GaCu3 (Pm-3m); MACE-MPA-0 (machine-learned potential); minimum optical phonon frequency ω<sub>min</sub> at the Γ point (imaginary modes negative): 139.5 1/cm
Pb3Hf2O7 (I4/mmm); MACE-MPA-0 (machine-learned potential); minimum optical phonon frequency ω<sub>min</sub> at the Γ point (imaginary modes negative): -90.71 1/cm
Au3Ag2Cu2Al2 (P3m1); MACE-MPA-0 (machine-learned potential); minimum optical phonon frequency ω<sub>min</sub> at the Γ point (imaginary modes negative): 32.13 1/cm
BaSrSnTiO<sub>6</sub> (F-43m, cubic), at 5 GPa; GGA-PBEsol; minimum optical phonon frequency ω<sub>min</sub> at the Γ point (imaginary modes negative): -81.42 1/cm; average electronic part of the relative permittivity: 5.075
Cu2Ga2S3Se (C2); GGA-PBEsol; minimum optical phonon frequency ω<sub>min</sub> at the Γ point (imaginary modes negative): 72.48 1/cm
Pd<sub>8</sub>Ge<sub>3</sub>Si (Pmm2, orthorhombic); MACE-MPA-0 (machine-learned potential); minimum optical phonon frequency ω<sub>min</sub> at the Γ point (imaginary modes negative): -79.65 1/cm
Li<sub>3</sub>Ga (Fm-3m, cubic); LDA; minimum optical phonon frequency ω<sub>min</sub> at the Γ point (imaginary modes negative): 214.9 1/cm
YScGaN<sub>3</sub> (Cm, monoclinic); PET-OMAD-S (machine-learned potential); minimum optical phonon frequency ω<sub>min</sub> at the Γ point (imaginary modes negative): 63.33 1/cm